tetragonal tungsten bronze Ba3O15Ta4Zr; DFT (r2SCAN); calculated band gap: 2.8 eV